At the r2SCAN level, MgRhSn3 (C2/m) shows a resistivity times mean free path along worst axis of 33.3 ×10⁻¹⁶ Ω m².
At the r2SCAN level, tetragonal LaRh3As (I4mm, No. 107) shows a resistivity times mean free path along worst axis of 18.8 ×10⁻¹⁶ Ω m².
According to r2SCAN, hexagonal Zr6In2Al (P-62m, No. 189) has a resistivity times mean free path along worst axis of 48.2 ×10⁻¹⁶ Ω m².
At the r2SCAN level, rhombohedral Ca2Mg2Zn15 (R-3m, No. 166) shows a resistivity times mean free path along worst axis of 15.6 ×10⁻¹⁶ Ω m².